First-principles data

According to r²SCAN, Mo1 Nb1 Zr1 (I4mm, No. 107) has a reflectance at a wavelength of 450 nm of 59 %, a reflectance at a wavelength of 550 nm of 61 %, a reflectance at a wavelength of 633 nm of 61 % and a reflectance at a wavelength of 650 nm of 61 %.

At the r²SCAN level, Y4Pd12Ga (Im-3m) shows a reflectance at a wavelength of 450 nm of 54 %, a reflectance at a wavelength of 550 nm of 56 %, a reflectance at a wavelength of 633 nm of 55 % and a reflectance at a wavelength of 650 nm of 54 %.

At the r²SCAN level, Al1 C1 Hf3 N1 (P-3m1, No. 164) shows a reflectance at a wavelength of 450 nm of 44 %, a reflectance at a wavelength of 550 nm of 55 %, a reflectance at a wavelength of 633 nm of 55 % and a reflectance at a wavelength of 650 nm of 54 %.

According to r²SCAN, CuAg2Al6 (Immm) has a reflectance at a wavelength of 450 nm of 66 %, a reflectance at a wavelength of 550 nm of 42 %, a reflectance at a wavelength of 633 nm of 34 % and a reflectance at a wavelength of 650 nm of 36 %.